Simulation summary

Within r2SCAN+rVV10, Li2ZnSiTe2Se2 (space group Pc) is found to have a crystal density of 4.27 g/cc, a signed distance to the hull of all other phases (positive above) of 34 meV atom⁻¹ and a cohesive energy (E_coh) of 3.28 eV/atom.
Within r2SCAN+rVV10, Bi₈Ru₂Ti₁₈CsO (space group No. 164) is found to have a heat of formation of -0.42 eV/atom.
Ag₂RaGeS₄ (space group No. 23) (carriers: holes) was studied in HSE06 with spin-orbit coupling where it matters, averaged at 300 K, over all directions, where its ⟨m_h*⟩ (HSE06) equals 0.50 m0.
Within r²SCAN, a Ga₆AgSr(112) slab (space group No. 123) is found to have a WF of 4.12 eV.
Cu₃ScAs₂ (space group No. 164) was studied in r²SCAN, where its volume per atom equals 15.2 A^3/atom.
Within PBEsol, NiCo4Te10 (space group C2/m) is found to have a heat of formation of -0.23 eV/atom.
Al₄NiZn₂Ge₄S₁₂ (space group No. 121) was studied in r2SCAN+rVV10, where its heat of formation equals -0.67 eV/atom.
Within r²SCAN, Ti₂FeMnAcSr₃O₁₂ (space group No. 141) is found to have a shear modulus G of 109 GPa and a Young's modulus (Y) of 271 GPa.
Nb3Ni (space group Pm-3n) was studied in r²SCAN, where its heat of formation equals -0.07 eV/atom.
Hf₂Sc₂N₃ (space group No. 166) was studied in r²SCAN, where its net magnetic moment μ equals 0.00 Bohr magnetons per atom.
Al₃InSb₄ (space group No. 121) was studied in r²SCAN, where its crystal density equals 4.61 g/cc, its signed distance to the hull of all other phases (positive above) equals 3 meV atom⁻¹ and its cohesive energy (E_coh) equals 3.18 eV/atom.
Within r2SCAN, against HSE06's band edges, phosphorus substituting for sulfur in CdCu₂SiS₄ (space group No. 121) is found to have a dopant acceptor level above the VBM of 0.68 eV and an energy separation between the deepest defect level and the nearest band edge of 0.68 eV.
Within r2SCAN+rVV10, Ru₄SrCsAs₄ (space group No. 123) is found to have a crystal density of 7.07 g/cc, a signed distance to the hull of all other phases (positive above) of -7 meV atom⁻¹, a cohesive energy (E_coh) of 4.80 eV/atom and a density of states at the Fermi energy of 0.38 per eV per atom.
Within the study of a defect (r2SCAN+rVV10, against HSE06's band edges), carbon substituting for nitrogen in ZrHfN₂IBr (space group No. 3) is found to have an energy of formation of the defect with the Fermi energy at the gap centre, in the growth limit that favours it of 1.90 eV.
Within r2SCAN+rVV10, Ti₂TaB₄Bi (space group No. 59) is found to have a heat of formation of -0.81 eV/atom.
Within r²SCAN, CuNiCo₃Fe₂Te (space group No. 166) is found to have a shear modulus G of 29 GPa and a Young's modulus (Y) of 76 GPa.
Ru₂HgAgO₇ (space group No. 74) was studied in r²SCAN, where its calculated E_g equals 0.00 eV.
AlMn₂N₃ (space group No. 164) was studied in r2SCAN+rVV10, where its largest local moment equals 3.34 μB, its μ_0M equals 0.00 T, its absolute spin polarisation at the Fermi level equals 0.00 % and its E(lowest non-FM order) − E(FM) equals -105 meV per magnetic atom.
Fe₁₄La₂B (space group No. 136) was studied in r²SCAN, where its largest local moment equals 3.00 μB, its μ_0M equals 1.65 T, its absolute spin polarisation at the Fermi level equals 26 % and its E(lowest non-FM order) − E(FM) equals 43 meV per magnetic atom. Measurements on it find a saturation magnetisation of 1.39 T (298 K).
Within r2SCAN+rVV10, a Si₃O₁₁P₂(11-1) slab (space group No. 1) (remark: may be polar) is found to have a surface energy per unit area of 1.40 J/m².
Within r2SCAN+U, FeKSi₃O₈ (space group No. 2) is found to have a net magnetic moment μ of 0.00 Bohr magnetons per atom.
Within r²SCAN, Mg3Ni5Pt (space group R-3m) is found to have a crystal density of 7.69 g/cc, a signed distance to the hull of all other phases (positive above) of 17 meV atom⁻¹, a cohesive energy (E_coh) of 4.08 eV/atom and a density of states at the Fermi energy of 0.49 per eV per atom.
Within r²SCAN, NbLaNa₂O₅ (space group No. 129) is found to have a net magnetic moment μ of 0.00 Bohr magnetons per atom.
cubic GeTe (space group No. 225) was studied in HSE06, where its calculated direct band gap equals 0.42 eV and its calculated band gap in the presence of spin-orbit coupling equals 0.28 eV. When GeTe (amorphous) is measured, the optical gap is 0.7 eV (298 K, Tauc gap).